DFT results

When an O vacancy with added H and F near the interface of amorphous Al2O3 on bixbyite In2O3(001) (located in bixbyite-type In2O3 at a distance of 0.0 Å from interface 1) is calculated with HSE06 hybrid DFT (remark: one site in one model; shallow levels aren't counted), the stable charge across the gap of bixbyite In2O3 is 2 e.